## orthorhombic SnIr3Ti3Li3Si2 (Imm2, #44), +1.5% equibiaxial strain in (100)
r2SCAN results
energy relative to the unstrained cell: 6.590 meV/atom
mean in-plane stress, positive in tension: 4.889 GPa

## Pb3CdSSe3 (Imm2)
mTASK results
mean electron mass: 0.35 m_e

## CsKGeCl6 (F-43m)
vdW-DF results
volume: 29.3 Å³/atom

## orthorhombic NiVSi (Imma, #74), with the lattice vectors of NbNiSi
SCAN results
density of states within about 0.2 eV of the Fermi level: 0.837 states/eV per atom

## hexagonal LiKSe (P-6m2, #187)
HSE06 results
theoretical band gap: 3.10 eV

## rhombohedral RuVF6 (R-3, #148)
r2SCAN results
net moment: 0.12 μB/atom

## BaHgSe2 (Amm2)
PBEsol results
lowest optical phonon at the zone centre (negative if imaginary): 25.46 cm⁻¹

## monoclinic ZrRb2ClI3Br2 (Cm, #8), +3% strain along the [001] axis, no transverse cell relaxation
r2SCAN results
remark: without LO-TO splitting
top optical phonon: 295 cm-1